Computed values

Compound; Symmetry; Case; Theory; Surface energy γ [J/m^2]
ScCo₆Ge₆(101̄1) surface; P6/mmm, no. 191; t_film = 11.3 Å; DFT-PBEsol; 1.83